Calculated properties

compound	symmetry	theory	remark	enthalpy of formation [eV/atom]
MgAg5P	#123	LAK	doubtful: it includes the strain energy of another functional's geometry	0.11
titanium triselenide	#63	HSE06+D3(BJ)	doubtful: it includes the strain energy of another functional's geometry	-0.96
SrCu2O2	#141	r²SCAN	-	-1.55
Ba3LaAu4	#123	OFR2	doubtful: it includes the strain energy of another functional's geometry	-0.72
RuCo7	#47	PBEsol	-	0.09
CuPt3Au3In3	#156	PBEsol	-	-0.19
HfW2Se8	#164	rev-vdW-DF2	-	-0.20
MnZnF4	C2/c	SOGGA11	doubtful: it includes the strain energy of another functional's geometry	-1.91
Sr2Pt6Sn	#12	r²SCAN	-	-0.71
Cs4PtO4	#12	MACE-MPA-0 (machine-learned potential)	-	-1.19
HfGe2	P6/mmm	r²SCAN	-	0.10
MgInFeCl6	P312	MACE-MPA-0 (machine-learned potential)	-	-1.24
AlGa3Sb2As2	R3m	LDA	-	-0.23
LuY5Bi6	#12	r²SCAN	-	-1.11
disodium hexafluorozirconate	#162	PBEsol	-	-3.37
Na6H4ClF	#12	PBEsol	-	-0.86